formula & case & method & remark & Gibbs energy of reaction at 25 °C [kJ/mol] \\
\hline
formation of H$_{2}$SO$_{4}$ and Si(OH)$_{4}$ from S(O)$_{2}$(OH)(OOH) and SiH(OH)$_{3}$ in aqueous solution & undissociated molecules at 1 mol/L in pure water, no explicit solvent & r2SCAN-D4/SMD//B3LYP-D4 & checked against only a few measurements & -459.3 \\